crystal; symmetry; system; method; result
VBSeS3; P-1; -; r²SCAN+rVV10; "maximum local magnetic moment 1.24 μB; saturation magnetization 0.00 T; ferromagnetic stabilization energy relative to the lowest competing magnetic order -7 meV per magnetic atom"
Pt3ThB2; Cmmm; nonmagnetic calculation; r²SCAN; computed energy band gap 0.00 eV